* Ba3Si4 in P42/mnm, (001) surface, ending in half a plane of Ba over Ba: r2SCAN meta-GGA surface energy σ 0.68 J/m^2
* Mn-Pd compound MnPd₄ in No. 87, (110) facet, terminated by half a plane of Mn, with Pd beneath: r2SCAN meta-GGA surface energy σ 1.88 J/m^2
* iron molybdenum sulfide (FeMo₃S₄) in No. 2, (100) facet, Fe-terminated, with S beneath: r2SCAN meta-GGA surface energy σ 0.40 J/m^2
* Sr2FeTaO6 in P21/c, (010) surface, ending in half a plane of O over half a plane of O and Sr2FeTaO2: r2SCAN+U surface energy σ 1.40 J/m^2
* SrGeS₃(11-1) in No. 12, S-terminated, with S and GeS beneath: r2SCAN+rVV10 surface energy σ 0.34 J/m^2
* LaGeS₃(001) in No. 14, S-terminated, with GeS beneath: r2SCAN meta-GGA surface energy σ 0.51 J/m^2
* ullmannite-type PdSbSe(210), terminated by 2 Sb, with 2 Pd beneath: r2SCAN meta-GGA surface energy σ 0.71 J/m^2
* titanium germanide (Ti₅Ge₄) in No. 62, (010) facet, Ge-terminated, with Ti beneath: r2SCAN meta-GGA surface energy σ 1.64 J/m^2